First-principles data

dissociative electron attachment to gas-phase MoFCl2 yielding F⁻ and MoCl2 was studied in r2SCAN-D4//ωB97X-D3(BJ) (remark: not checked against measurements), where its thermochemical threshold at 0 K equals 2.01 eV.
Within PBE0-D3(BJ)//ωB97X-D3(BJ), electron attachment to an isolated CF3CH2 molecule with dissociation into neutral CF3 and the CH2⁻ anion (parent molecule: 2,2,2-trifluoroethyl radical) (remark: not checked against measurements) is found to have a thermochemical threshold at 0 K of 3.95 eV.
Within r2SCAN-D4//ωB97X-D3(BJ), PtO(g) + e⁻ → Pt(g) + O⁻(g) (remark: not checked against measurements; includes a large, rough spin-orbit shift; a ground state's spin is unsure) is found to have a thermochemical threshold at 0 K of 3.13 eV.
the gas-phase dissociative electron attachment e⁻ + BH2(OEt) → BH(OEt) + H⁻ was studied in B2GP-PLYP-D3(BJ)//ωB97X-D3(BJ) (remark: not checked against measurements), where its thermochemical threshold at 0 K equals 3.85 eV.
the gas-phase dissociative ionization e⁻ + Ta(NEtMe)3 → Ta(NEtMe)2 + NEtMe⁺ (rearranged) + 2 e⁻ was studied in ωB97M-V//ωB97X-D3(BJ) (remark: not checked against measurements), where its thermochemical threshold at 0 K equals 8.81 eV.
Within ωB97M-V//ωB97X-D3(BJ), the gas-phase ion-pair formation e⁻ + GeH2Ph → GeHPh⁺ + H⁻ + e⁻ (remark: not checked against measurements) is found to have a thermochemical threshold at 0 K of 9.49 eV.
Within CCSD(T)//ωB97X-D3(BJ), the gas-phase dissociative ionization e⁻ + SiMeBr → SiMe + Br⁺ + 2 e⁻ (remark: not checked against measurements) is found to have a thermochemical threshold at 0 K of 15.48 eV.
electron ionization of gaseous BBr2(SH) with neutral loss of BBr2 to leave SH⁺ and 2 free electrons was studied in PBE0-D3(BJ)//ωB97X-D3(BJ) (remark: not checked against measurements), where its thermochemical threshold at 0 K equals 14.75 eV.
Within ωB97M-V//ωB97X-D3(BJ), dissociative ionization of gas-phase RuF2(CO) by electron impact to give RuF(CO)⁺ + F + 2e⁻ (remark: not checked against measurements; a ground state's spin is unsure) is found to have a thermochemical threshold at 0 K of 12.86 eV.
the gas-phase dissociative ionization e⁻ + InCl(OiPr) → InCl + OiPr⁺ (rearranged) + 2 e⁻ was studied in r2SCAN-D4//ωB97X-D3(BJ) (remark: not checked against measurements), where its thermochemical threshold at 0 K equals 6.90 eV.
Within ωB97M-V//ωB97X-D3(BJ), Cl⁺ fragment ion production via e⁻ + HfCl3(NSi2H6) → HfCl2(NSi2H6) + Cl⁺ + 2e⁻ in the gas phase (remark: not checked against measurements) is found to have a thermochemical threshold at 0 K of 18.28 eV.
Within CCSD(T)//ωB97X-D3(BJ), dissociative electron attachment to gas-phase COS yielding O⁻ and CS (remark: not checked against measurements) is found to have a thermochemical threshold at 0 K of 5.42 eV.